{"formula": "Bi2O2S", "sg": "Fmmm", "case": "neutral Bi monovacancy (V(Bi)), 25 atoms per supercell", "xc": "HSE06", "calculated widest gap near the Fermi level [eV]": 1.620, "calculated gap between filled and empty levels [eV]": 0.000, "net spin moment of the cell [μB]": 3, "largest spin moment on one atom [μB]": 0.507}
{"formula": "NbAlBa3O7", "sg": "I4mm", "case": "neutral Li at an interstitial site (Li(i)), 24-atom simulation cell, with respect to the elemental phases", "xc": "PBE", "remark": "doubtful: it includes the strain energy of another functional's geometry", "formation energy [eV]": 1.2}
{"formula": "hcp La", "sg": "P63/mmc", "case": "(0001) surface, 15.2 Å film", "xc": "PBE", "mean distance to the nearest neighbour [Å]": 3.694, "distance between the film's outermost nuclei [Å]": 12.11, "shortest distance between two atoms [Å]": 3.670}
{"formula": "(11-20) Al3CuCo surface", "sg": "P3m1", "case": "thickness t = 4.0 Å", "xc": "PBEsol", "mean distance to the nearest neighbour [Å]": 2.393, "distance between the film's outermost nuclei [Å]": 2.285, "shortest distance between two atoms [Å]": 2.348}